Calculated properties

| formula | space group | system | method | remark | result | expt. |
|---|---|---|---|---|---|---|
| BaSiBi₂ | P2₁ | - | a learned potential, harmonic, on a structure that the potential relaxed and DFT didn't | - | lowest Γ-point optical phonon frequency from a machine-learned potential (negative if imaginary) 5 cm⁻¹; MLIP highest zone-center phonon frequency without the non-analytical correction 561 cm⁻¹; lowest phonon frequency at cell-doubling wavevectors from a machine-learning potential (negative if imaginary) 2 cm⁻¹; MLIP minimum phonon frequency ω_min (negative if imaginary, otherwise 0) 0 cm⁻¹; phonon ω_max (MLIP) 561 cm⁻¹; mean phonon frequency ⟨ω⟩ (MLIP) 133 cm⁻¹ | - |
| InTaF₆ | R-3 | (11-20) facet | r²SCAN | - | surface energy σ 0.10 J m-2 | - |
| Zn3(PO4)2 | Cmce | - | r²SCAN | - | ρ_calc 4.40 g cm⁻³; energy above the convex hull of competing phases 48 meV/atom; energy of cohesion 4.69 eV atom⁻¹ | Zn3(PO4)2 (monoclinic): density = 4 g/cm³ (288 K) |
| YCo | I4₁/amd | - | r²SCAN | - | ρ_calc 5.87 g cm⁻³; energy above the convex hull of competing phases 36 meV/atom; energy of cohesion 4.50 eV atom⁻¹; DOS(EF) 0.55 per eV per atom | - |
| Sr₂Mn₂O₅ | Pbam | - | r2SCAN+U | - | magnetic moment 0.00 μ_B/atom | - |
| HfSi₂N₄ | Pnma | - | r2SCAN+rVV10 | - | heat of formation -1.48 eV atom⁻¹ | - |
| VMnRu₂ | Fm-3m | - | r²SCAN | - | ρ_calc 9.53 g cm⁻³; energy above the convex hull of competing phases -6 meV/atom; energy of cohesion 5.41 eV atom⁻¹; DOS(EF) 0.62 per eV per atom | - |
| CsTl₂Fe₃O₆ | P321 | - | HSE | - | calculated band-gap energy 3.51 eV | - |
| CoSbO₂(PO₄) | P2₁/c | - | r2SCAN+U+rVV10 | the magnetic order is undecided | magnetic moment 0.00 μ_B/atom | - |
| HfV(BO3)2 | R-3 | - | r2SCAN+U | - | calculated Eg (direct) 2.34 eV | - |
| BeSn₂N₂ | P2₁2₁2₁ | - | r2SCAN+rVV10 | - | ρ_calc 5.92 g cm⁻³; energy above the convex hull of competing phases 81 meV/atom; energy of cohesion 4.43 eV atom⁻¹; DOS(EF) 0.03 per eV per atom | - |
| PrCoCH | P4₂/mmc | - | r²SCAN | 4f levels left out | calculated band-gap energy 0.00 eV | - |
| Zn₃O₂Se | P4₂/mnm | - | r2SCAN+rVV10 | - | volume 15.3 Å³/atom | - |
| CsAgMoS4 | P4/n | (210) surface | r2SCAN+rVV10 | - | surface energy σ 0.27 J m-2 | - |
| FeSi₃P₅ | P1 | - | r2SCAN+rVV10 | - | ρ_calc 3.46 g cm⁻³; energy above the convex hull of competing phases 100 meV/atom; energy of cohesion 4.31 eV atom⁻¹; DOS(EF) 0.36 per eV per atom | - |
| TiW2O7 | C2/c | - | HSE06+D3 | - | largest atomic magnetic moment 0.39 Bohr magnetons; spontaneous magnetization 0.21 T | - |
| YCoSi₂ | Cmcm | (100) facet, ISPIN = 1 | r²SCAN | - | surface energy σ 1.77 J m-2 | - |
| Hf₂Cr | P4/nmm | - | r2SCAN+rVV10 | - | heat of formation 0.46 eV atom⁻¹ | - |
| Fe₄Sb | I4/mmm | - | r²SCAN | - | volume 14.0 Å³/atom | - |
| BaTaO2N | Pmc21 | (010) surface | r2SCAN+rVV10 | - | surface energy σ 1.35 J m-2 | - |
| CsCoO₂ | Fdd2 | - | r2SCAN+U | - | heat of formation -1.38 eV atom⁻¹ | - |
| NbVO₅ | P4/n | - | HSE | - | calculated Eg (direct) 3.29 eV | - |
| calcium scandate (CaSc₂O₄) | Pnma | - | derived from the RPA on formation and cohesion (on r2SCAN's orbitals) | - | random-phase approximation (RPA) formation energy E_f normalized per O atom -6.49 eV | - |
| Mg2BeO3 | P61 | - | r²SCAN | - | magnetic moment 0.00 μ_B/atom | - |
| Fe₃Ge | Pm-3m | - | GGA-PBEsol | - | heat of formation -0.10 eV atom⁻¹ | - |
| NaSi₂N₃ | Cmc2₁ | - | r²SCAN | - | rigidity modulus 125 GPa; E 311 GPa | - |
| V₂CuSn | P4/nmm | - | r²SCAN | - | volume 15.6 Å³/atom | - |
| KCd₄BiAs₄ | P2/m | - | r2SCAN+rVV10 | - | ρ_calc 6.54 g cm⁻³; energy of cohesion 2.34 eV atom⁻¹; DOS(EF) 0.005 per eV per atom | - |
| CoNiIr₂ | I-4m2 | - | r²SCAN | - | ρ_calc 16.64 g cm⁻³; energy above the convex hull of competing phases 35 meV/atom; energy of cohesion 5.89 eV atom⁻¹; DOS(EF) 0.73 per eV per atom | - |
| Ti₅Fe₈Ge₃ | Pm-3m | - | r²SCAN | - | calculated band-gap energy 0.74 eV | - |
| Ta₃Pt₄C | R-3m | - | r²SCAN | - | magnetic moment 0.00 μ_B/atom | - |
| Mg3Hf5B8 | P-3m1 | - | r²SCAN | - | ρ_calc 8.41 g cm⁻³; energy above the convex hull of competing phases 11 meV/atom; energy of cohesion 6.20 eV atom⁻¹; DOS(EF) 0.21 per eV per atom | - |